SrPtSn3 (Fmm2) was studied in r2SCAN meta-GGA, where its unit-cell edge length a equals 6.844 angstrom, its lattice parameter b equals 6.887 angstrom, its unit-cell parameter c equals 11.14 angstrom, its mass density equals 8.079 g/cm³, its mean nearest-neighbour (NN) spacing equals 2.821 angstrom and its mean interatomic distance between platinum and its 5 nearest neighbouring atoms equals 2.663 angstrom.